Ca5Si2O8(O2) in P21/c, (10-2) surface; DFT (r2SCAN) (remark: may be polar); surface formation energy: 1.15 J/m^2
ScTe2 in P-3m1, (0001) surface; DFT-LDA; surface formation energy: 0.18 J/m^2
AgZn2AlS4 in I-42m, (101) surface; DFT (r2SCAN) (remark: may be polar); surface formation energy: 0.79 J/m^2
(010) As7 Bi23 Mo1 Sb1 Te24 surface in Cm, no. 8; r2SCAN+rVV10; surface formation energy: 0.50 J/m^2
ScHf4N5 in R-3m, (10-17) surface; DFT (r2SCAN); surface formation energy: 1.81 J/m^2
PdInGa in F-43m, (111) surface; DFT (r2SCAN); surface formation energy: 0.85 J/m^2
(103) Be1 Cd2 Mg1 Te4 surface in I-4, no. 82; DFT (PBEsol); surface formation energy: 0.45 J/m^2
(10-1) Ag1 Al2 Li1 O8 Zn4 surface in P2₁/c, no. 14; DFT (r2SCAN); surface formation energy: 0.95 J/m^2
(551) Ge4 O4 Pd1 surface in F-43m, no. 216; r2SCAN+rVV10; surface formation energy: 0.36 J/m^2
(201) Ca1 N1 Sr1 surface in C2/m, no. 12; r2SCAN+rVV10; surface formation energy: 0.56 J/m^2
KNiIn4 in Cmcm, (041) surface, no spin; DFT (r2SCAN); surface formation energy: 0.55 J/m^2
(100) Al1 Ca2 Pd7 surface in P4/mmm, no. 123; DFT (r2SCAN); surface formation energy: 1.39 J/m^2
RePt8 in I4/mmm, (100) surface; DFT (r2SCAN); surface formation energy: 1.97 J/m^2
(121) orthorhombic LaYO₃ surface; DFT (r2SCAN); surface formation energy: 1.13 J/m^2
(011) La1 N4 Zr2 surface in Pnma, no. 62; DFT (r2SCAN); surface formation energy: 1.06 J/m^2
(001) Nb1 S1 surface in I4₁md, no. 109; DFT (r2SCAN); surface formation energy: 1.16 J/m^2
(010) Rh3 Sr2 surface in Cmce, no. 64; DFT (r2SCAN); surface formation energy: 0.76 J/m^2
(010) Cu1 Fe2 Hf1 In1 Sb2 Ta2 surface in Imm2, no. 44, no spin; DFT (r2SCAN) (remark: may be polar); surface formation energy: 1.99 J/m^2
(140) K2 P1 Pt8 surface in Amm2, no. 38; DFT (r2SCAN); surface formation energy: 1.21 J/m^2
(150) O3 Ti2 surface in Immm, no. 71; DFT (r2SCAN); surface formation energy: 1.25 J/m^2
(110) N1 Te3 Y3 surface in P2₁/c, no. 14; r2SCAN+rVV10; surface formation energy: 0.77 J/m^2
(11-23) Cu4 O8 Ti3 surface in R-3m, no. 166; DFT (r2SCAN); surface formation energy: 0.99 J/m^2
(001) Bi1 C2 Pt1 Ta1 Ti2 surface in P2/m, no. 10; DFT (r2SCAN); surface formation energy: 0.24 J/m^2
(010) Si1 Ta2 Te6 W1 surface in Pnma, no. 62; r2SCAN+rVV10; surface formation energy: 0.18 J/m^2